Calculated properties

Compound & Symmetry & Method & Mean atomic volume [Å³ per atom] \\
\hline
Y-Ni-Al compound YNi$_2$Al$_2$ & I4/mmm, no. 139 & DFT (PBEsol) & 16.0 \\